crystal & system & functional & remark & result \\
\hline
N on O's site near the interface of amorphous Al2O3 on amorphous InGa3Zn2O8 & 0.7 Å into the amorphous Al2O3 from interface 1, at a site bonded to 3 Al & HISS & one site in one model; includes a wider rearrangement of the stack; not converged with the cell's size; the same calculation in HSE06 missed its lab check & effective electron correlation energy, U_eff, of the defect in charge state +1 0.81 eV; effective electron correlation energy, U_eff, of the defect in charge state 0 0.30 eV \\
SiH$_3$N(CH$_3$)$_2$* → SiH$_2$N(CH$_3$)$_2$* + H* on Si-terminated C54-TiSi$_2$(111) with preadsorbed CH$_3$CH(CH$_3$)O at 4.4 nm⁻² & 1.36 nm² of surface per periodic cell & optB88-vdW//rev-vdW-DF2 & the same calculation in rev-vdW-DF2 missed its lab check on clean surfaces' barriers; the layer has a lower arrangement that the search missed; the surface itself rearranges; counts from the reactant's rearranged layer; the top may be too high, as its layer is in a higher form than the reactant's; the search may have missed a lower arrangement of the layer; it binds differently on the clean surface & coverage-induced shift of the transition-state energy from its clean-surface value, both relative to the gas phase 2.20 eV \\